Computed values

compound; symmetry; theory; shear modulus (VRH average) [GPa]; isotropic Young's modulus in the Voigt–Reuss–Hill (VRH) scheme [GPa]; elastic stiffness constant C11 [GPa]; elastic stiffness constant C12 [GPa]; elastic stiffness constant C13 [GPa]
TaLaPb2O6; No. 148; r2SCAN meta-GGA; 40.45; 107.4; 166.0; 99.14; 66.49